PBEsol+DMFT predicts that intermetallic MnPd6Au2 in C2/m has a largest lasting moment of a d shell in the paramagnet of 4.128 μB and a largest instantaneous moment of a d shell of 4.204 μB.
PBEsol+DMFT predicts that the cesium rubidium rhodium oxide CsRb2RhO4 in I-4m2 has a largest lasting moment of a d shell in the paramagnet of 0.764 μB and a largest instantaneous moment of a d shell of 1.551 μB.
PBEsol+DMFT gives the vanadium platinum germanide VPt7Ge2 in I4/mmm a largest lasting moment of a d shell in the paramagnet of 0.957 μB, a largest instantaneous moment of a d shell of 2.074 μB and a mass enhancement of the quasiparticles of 1.436.
PBEsol+DMFT predicts that Al4Ni3Ag in P-4m2 (-0.8% uniaxial strain along [001]) has a largest lasting moment of a d shell in the paramagnet of 0.063 μB, a largest instantaneous moment of a d shell of 0.962 μB and a mass enhancement of the quasiparticles of 1.198.
PBEsol+DMFT predicts that the titanium gallium nitride Ti2GaN in P6_3/mmc (+0.75% uniaxial strain along [0001]) has a largest lasting moment of a d shell in the paramagnet of 0.070 μB, a largest instantaneous moment of a d shell of 1.549 μB and a mass enhancement of the quasiparticles of 1.176.
PBEsol+DMFT gives BaCoO2 in Cmme (+0.75% biaxial strain in the (010) plane) a largest lasting moment of a d shell in the paramagnet of 2.865 μB and a largest instantaneous moment of a d shell of 2.893 μB.
PBEsol+DMFT gives NdNi4Sn in Cmmm a largest lasting moment of a d shell in the paramagnet of 0.095 μB, a largest instantaneous moment of a d shell of 1.006 μB and a mass enhancement of the quasiparticles of 1.413.
PBEsol+DMFT gives the iron cobalt boride FeCo3B4 in Pmm2 a largest lasting moment of a d shell in the paramagnet of 0.484 μB, a largest instantaneous moment of a d shell of 1.749 μB and a mass enhancement of the quasiparticles of 1.629.